Simulation summary

[PBEsol] Nb₂LiNaO₆ (R3), ε_[0001] = -1%, uniaxial: elastic strain energy = 0.713 meV atom⁻¹, applied uniaxial stress (σ > 0 for tension) = -1.770 GPa
[GLLB-SC] SnGeSe₂, 2D sheet, in-plane strain: +2.4%, biaxial: calculated Eg^dir = 2.149 eV
[PET-OMAD-S (machine-learned potential)] W₂Ta₂ZrHf (Pmma): lowest zone-center optical phonon frequency (negative if imaginary) = 83.01 1/cm
[CHGNet 0.3.0 (machine-learned potential)] ScNiP (F-43m): cell volume per atom = 15.3 Å3/atom